DFT results

[r2SCAN] Ni_i in amorphous GeSe, charge state -1, EF at midgap, averaged over the lowest-energy site of each cell (remark: not checked against measurements; a learned potential made the glass): solution energy (against bulk Ni) = -0.05 eV, solution energy (against a free Ni atom) = -4.64 eV
[optB86b-vdW on r2SCAN geometries] Pd2Si (P-62m), interstitial Zn (remark: not checked against measurements): solution energy (against bulk Zn) = 0.02 eV